First-principles data

According to r²SCAN+D3(BJ)+SOC, S substituting for Se (site 5 of 7) in W3MoSe7Te (Pm) (1 in 28) (remark: doubtful: it includes the strain energy of another functional's geometry) has a ΔE_sub of -0.52 eV. According to MGGAC, the (100) surface plane of orthorhombic Co2 Sc2 Zn1 (Immm) (11.8 Å film) has a work function Φ of 3.88 eV. At the r²SCAN+D4 level, the (111) surface plane of cubic K2 Po1 (Fm3̄m) (14.3 Å film) shows a calculated minimum vertical band gap of 2.138 eV. According to DFT-HSE06, neutral interstitial Li in rhombohedral F6 Li2 Pb1 (R3) (36-atom cell) has a calculated largest Eg near the Fermi energy of 3.773 eV, a calculated electronic gap between occupied and empty levels of 1.478 eV, a M_tot per cell of 1 μB and a largest single-site spin moment (m_max) of 0.237 μB. At the WC level, cubic Co4 Fe1 Ti1 (F4̄3m) shows a DOS near EF (about ±0.4 eV) of 1.218 states/eV per atom, a spin polarisation of the electronic states near the Fermi level of -55.59 % and a largest single-site spin moment (m_max) of 2.760 μB. According to AM05, Mg at the Ag position (next to 12 Ag) in cubic Ag7 Au1 (Fm3̄m) (1 in 28) (remark: doubtful: it includes the strain energy of another functional's geometry) has a ΔE_sub of -0.67 eV. According to DFT-HSE06, tetragonal Hf1 Te4 (P4/mcc) has a DOS near EF (about ±0.4 eV) of 0.140 states/eV per atom. According to DFT-HSE06, the (110) surface plane of tetragonal Ga2 Mn1 Pd3 (P4/mmm) (4.4 Å film) (remark: doubtful) has a spin polarisation of the electronic states near the Fermi level of 14.01 %. According to DFT-HSE06, P at the Al position in β-Al₂TiO₅ (Cmcm) (1 in 12) (remark: doubtful: the cell isn't fully relaxed) has a ΔE_sub of 5.57 eV. At the DFT-HSE06 level, Mn at the Al position (site 1 of 2) in monoclinic Al4 O7 Sr1 (C2/c) (1 in 8) shows a calculated largest Eg near the Fermi energy of 3.378 eV, a calculated electronic gap between occupied and empty levels of 3.378 eV, a M_tot per cell of 4 μB and a largest single-site spin moment (m_max) of 3.383 μB. In the lab, Al4 O7 Sr1 (C2/c) shows an optical gap of 5.11 eV (powder, doped with 15% Dy3+, combustion synthesis, UV absorption). According to DFT-HSE06, the (010) surface of IrNi5 (Amm2) (5.1 Å film) (remark: doubtful: the k-mesh, or the interpolation on it, may be too coarse) has a work function Φ of 4.21 eV. At the r²SCAN+D3(BJ)-ATM level, the (110) surface plane of tetragonal Cu1 Sc1 Y1 (I4mm) (9.4 Å film) shows a DOS near EF (about ±0.2 eV) of 1.103 states/eV per atom. At the PET-OMAD-S (machine-learned potential) level, orthorhombic Sn1 V4 W4 (Imm2) shows a B0 of 211 GPa. According to DFT-r2SCAN, the (100) surface plane of tetragonal Ir2 Si2 U1 (P4/nmm) (8.1 Å film) (remark: not the ground state) has a net magnetic moment μ of 0.53 Bohr magnetons per atom. According to DFT-r2SCAN, a neutral interstitial O atom in rhombohedral Sb1 Te1 Y2 (R3̄m) (28-atom cell) has a DOS near EF (about ±0.4 eV) of 0.326 states/eV per atom. At the r²SCAN+D3(BJ)-ATM level, trigonal Pt2 Se5 Ta2 Te3 (P3m1) shows a DOS near EF (about ±0.4 eV) of 0.393 states/eV per atom.